Calculated properties

## amorphous-phase HfO₂, θ(F) = 6.7 nm⁻², reaction Hf(HCOO)* + F* + HCOOH(g) → Hf(HCOO)2* + HF(g) at a top Hf atom (originally bonded to 5 F and 1 O), simulation cell with a 1.19 nm² cross-section parallel to the surface
HSE06-D3(BJ)//r2SCAN+rVV10 results
remark: not checked against measurements; one patch of a glass that a learned potential made; the surface is metastable, as it has a lower form
reaction energy of the ligand's uptake: -0.61 eV

## amorphous Al2O3 with 7.2 F per nm², reaction Al* + F* + CH3OH(g) → Al(OCH3)* + HF(g) at a top Al atom (originally bonded to 2 O and 2 F), 1.11 nm² cell
ωB97M-V//r2SCAN+rVV10 results
remark: not checked against measurements; one patch of a glass that a learned potential made; the surface is metastable, as it has a lower form
reaction energy of the ligand's uptake: 0.05 eV

## α-AlF₃(01-12), 5c site, reaction AlCl* + F* + SiCl4(g) → AlCl2* + SiFCl3(g) at a top Al atom (originally bonded to 5 F), simulation cell with a 1.92 nm² cross-section parallel to the surface
RPBE//r2SCAN+rVV10 results
remark: not checked against measurements; a state may be metastable
reaction energy of the ligand's uptake: 0.28 eV

## non-crystalline HfF₄, reaction Hf* + F* + HBr(g) → HfBr* + HF(g) at a top Hf atom (originally bonded to 6 F), simulation cell with a 1.39 nm² cross-section parallel to the surface
rev-vdW-DF2//r2SCAN+rVV10 results
remark: not checked against measurements; one site of one small amorphous model
reaction energy of the ligand's uptake: 0.22 eV